Compound, Space group, System, Method, Remark, Result
"self-trapped holes (peroxide, charge state +2) in amorphous In-Ga-O (In:Ga = 1:1)", -, "on atoms within a few Å of an O site at the VBM, initially bonded to Ga (1.88 Å), In (2.06 Å) and In (2.08 Å)", DFT (r2SCAN), "a learned potential made the glass; not checked against measurements, and a related check on crystals missed; one site in one model; the holes would rather be in the valence band", (2+/0) charge transition level below the CBM 1.50 eV; (2+/0) charge transition level above the VBM -0.02 eV
cubic tantalum, Im-3m, substitutional Zn (Zn_Ta), DFT (PBEsol), this method missed its lab check, change in defect formation energy at -1.5% volumetric strain under hydrostatic deformation -65 meV; change in defect formation energy at +1.5% volumetric strain under hydrostatic deformation 58 meV; ΔEf at -2% biaxial strain in the (110) plane -116 meV; ΔEf at +2% biaxial strain in the (110) plane 44 meV; ΔEf at -1% strain under uniaxial stress along [100] -16 meV; ΔEf at +1% strain under uniaxial stress along [100] 6 meV
gaseous SbOF2⁺, -, "triplet, cation of: difluorooxoantimony", PBE0-D3(BJ)//ωB97X-D3(BJ), a ground state's spin is unsure, singlet–triplet electronic energy gap (ES − ET) 0.08 eV
"SiO2 (amorphous, surface OH: 4.1 nm⁻²)", -, "band of the umbrella of SiH3 bonded to O (one mode per cell) at the reacting site after the step O-H* + SiH3(NiPr2) → O-SiH3* + HNiPr2, slab model with a cell area of 1.5 nm²", rev-vdW-DF2, "such values missed their lab check in r2SCAN+rVV10; one small patch, and a learned potential made the glass; the product may have lower forms", band position (harmonic approximation) 947 cm-1
N on O's site in amorphous InGaZnO4 of low density (4.75 g/cm³), -, "at an O site originally bonded to Zn at 1.95 Å, Zn at 2.00 Å, Zn at 2.05 Å, In at 2.06 Å", hybrid DFT (HSE06), "a learned potential made the glass; not checked against measurements, and a related check on crystals missed; one site in one model", "reaction energy for filling the oxygen vacancy with ½N2 (charge state 0 → -1, Fermi level at the CBM, negative if favorable) 0.82 eV; reaction energy for filling the oxygen vacancy with ½N2 (charge state +2 → -1, Fermi level at the CBM, negative if favorable) 0.49 eV"
amorphous Ta2O5 with 4.7 OH per nm², -, "reaction O-H* + Mo(NtBu)2(NMe2)2 → O-Mo(NtBu)(NHtBu)(NMe2)2* (Mo(NtBu)2(NMe2)2 = bis(tert-butylimido)bis(dimethylamido)molybdenum), 1.27 nm² cell", optB88-vdW//r²SCAN+rVV10, r2SCAN+rVV10 missed its lab check on barriers; crowded by its periodic images; one patch of a glass that a learned potential made; the slab has a lower form, transition-state energy referenced to the reactants at infinite separation -1.42 eV
orthorhombic Zn11Y3, Immm, lattice constants ordered as a < b < c, DFT (r2SCAN), -, cell length a 4.322 Å; b-axis length 8.825 Å; cell length c 12.797 Å
single substitutional Ta impurity in the surface plane of Rh(111), -, -, rev-vdW-DF2, -, height of Ta relative to the top atomic plane of the clean surface 0.01 Å; deviation of the tantalum atom from the regular lattice position 0.01 Å; closest tantalum–rhodium contact distance 2.64 Å; Bader charge on Ta 1.34 e; maximum host-atom displacement 0.03 Å